## KGeSb in P63mc
GGA-PBEsol results
lowest optical-branch frequency at the BZ center (negative for an imaginary mode): 35.81 cm^-1

## tetragonal ordered ScTe0.5Se1.5 in P-4m2, tetragonal
GGA-PBEsol results
lowest optical-branch frequency at the BZ center (negative for an imaginary mode): 69.64 cm^-1

## trigonal CrGa2S4 in P-3m1, trigonal, ε_biax = +0.75% in the (0001) plane
rVV10 results
lowest optical-branch frequency at the BZ center (negative for an imaginary mode): 27.30 cm^-1

## monoclinic NiSnSeS2 in C2/m, monoclinic
rVV10 results
lowest optical-branch frequency at the BZ center (negative for an imaginary mode): 27.74 cm^-1

## B11 TiAu, uniaxial [001] strain of +2.4%, laterally clamped
r²SCAN results
lowest optical-branch frequency at the BZ center (negative for an imaginary mode): 92.85 cm^-1

## trigonal CaMoAsO6 in P312, trigonal
GGA-PBEsol results
remark: doubtful
lowest optical-branch frequency at the BZ center (negative for an imaginary mode): 97.95 cm^-1

## tetragonal ordered Cd0.5Zn0.5Se in P-4m2, tetragonal, ε_biax = +2% in the (001) plane
GGA-PBEsol results
lowest optical-branch frequency at the BZ center (negative for an imaginary mode): 52.66 cm^-1

## monoclinic CsAuSe3 in C2/c, monoclinic
r²SCAN results
lowest optical-branch frequency at the BZ center (negative for an imaginary mode): 15.51 cm^-1
relative permittivity ε_r (electronic contribution, averaged over directions): 5.953
long-wavelength index of refraction (isotropic average): 2.440